First-principles data

Calculations on Au(Ga) in wurtzite gallium nitride (space group P63mc, #186) (charge -1, spin 1/2, about C3v symmetry, nucleus: Ga with 4 N at 1.95 to 1.96 Å, 5.15 Å from the atom with the most spin) with DD-PBE0 on HSE06 geometries (remark: the isotropic part lacks core polarization) yield an isotropic ⁶⁹Ga hyperfine coupling a of 21.5 MHz and an axial ⁶⁹Ga hyperfine coupling b (A∥ = a + 2b) of 1.73 MHz.
With r²SCAN on HSE06 geometries, we obtain for W(Ga) in β-gallium oxide (charge +1, spin 1, on the Ga site with 6 O at a mean 2.00 Å, about C1 symmetry, nucleus: Ga with 4 O at 1.83 to 1.85 Å, 3.38 Å from the atom with the most spin) (remark: the isotropic part lacks core polarization; in a test radical the isotropic part was over 25% off the all-electron value) an isotropic ⁶⁹Ga hyperfine coupling a of 44.3 MHz and an axial ⁶⁹Ga hyperfine coupling b (A∥ = a + 2b) of 1.45 MHz.
Calculations on the Mg(Ga)-V(As) complex in zinc-blende gallium arsenide (charge +1, spin 1/2, about C3v symmetry, nucleus: Ga with 4 As at 2.45 to 2.46 Å, 7.8 Å from the atom with the most spin, mean of 6 alike) with DD-PBE0 on HSE06 geometries (remark: this charge is never the stable one; not fully relaxed; rough, as it's sensitive to the k-mesh; the isotropic part lacks core polarization) yield an isotropic ⁶⁹Ga hyperfine coupling a of 13.9 MHz and an axial ⁶⁹Ga hyperfine coupling b (A∥ = a + 2b) of 0.44 MHz.
Calculations on the V(P)-H(i) complex in zinc-blende gallium phosphide (space group F-43m, #216) (charge +1, spin 1/2, about Cs symmetry, nucleus: Ga with 4 P at 2.36 Å, 3.86 Å from the atom with the most spin) with DD-PBE0 on HSE06 geometries (remark: this charge is never the stable one; the isotropic part lacks core polarization) yield an isotropic ⁶⁹Ga hyperfine coupling a of 82.5 MHz and an axial ⁶⁹Ga hyperfine coupling b (A∥ = a + 2b) of 4.97 MHz.